Calculated properties

Formula  Symmetry  Case  Functional  Result
ordered RbCl0.8I0.2  I4/mmm  (110) slab, 10.1 Å slab  GGA-PBEsol  surface energy 0.09 J/m²
double perovskite MgLa2GeO6  -  -  r²SCAN+rVV10  computed widest band gap in the vicinity of the Fermi level 4.856 eV; computed gap between the highest occupied and lowest unoccupied levels 4.856 eV
TiRh3In2  P4/mmm  -  SCAN+rVV10  density of states within about 0.4 eV of the Fermi energy 0.495 states/eV per atom
cubic scandium oxide  Ia-3  Sr(Sc) center (site 1 of 2), 1 in every 16 substituted  SevenNet-0 (machine-learned potential)  substitution energy E_sub 3.75 eV
Ti2Mo3Si4  P2_1/c  (010) slab, 13.2 Å slab  GGA-PBEsol  work function φ 4.10 eV
La2PtPd  -  slab model of the (11-20) surface, parent-cubic {110} orientation, thickness of about 8 Å, with replacement of the outermost lanthanum by yttrium  HSEsol  work function φ 3.64 eV
La2Pt4Al3Sn  P-4m2  Zn(Al) center (4-fold site), x_Zn = 6.67%  r²SCAN-L  density of states within about 0.4 eV of the Fermi energy 0.585 states/eV per atom
Sc2HfRu3  P-3m1  Ni(Ru) center (next to 1 Hf and 7 Sc), 1 in every 18 substituted  r²SCAN+rVV10  density of states within about 0.4 eV of the Fermi energy 0.536 states/eV per atom
Ti4TaRu  C2/m  (010) slab, 11.1 Å slab  r²SCAN  density of states within about 0.2 eV of the Fermi energy 1.169 states/eV per atom
FeCo5Al6  Cmmm  -  r²SCAN+rVV10  density of states within about 0.4 eV of the Fermi energy 0.274 states/eV per atom
CaPdAuAg  I-4m2  -  GGA-PBEsol  computed electronic band gap 0.00 eV
CrPd14Ga  P4/mmm  neutral B interstitial, 32-atom cell  HSE12  density of states within about 0.4 eV of the Fermi energy 0.403 states/eV per atom; spin polarization around the Fermi energy 35.25 %; largest local magnetic moment (spin contribution) 3.643 Bohr magnetons
Y3IrAu2In3  P-62m  -  r²SCAN  average volume per atom 22.3 A^3/atom
Sn2GeSi9  P3m1  -  GGA-PBEsol  density of states within about 0.4 eV of the Fermi energy 0.121 states/eV per atom
NbMo  P4/nmm  (100) slab, 6.8 Å slab  r²SCAN  surface energy 2.78 J/m²
Ge3C  Imm2  -  r²SCAN  density of states within about 0.2 eV of the Fermi energy 0.186 states/eV per atom